formula	space group	method	static dielectric constant ε_0
silver(II) disulfate	P-1, #2	r2SCAN and HSE06	7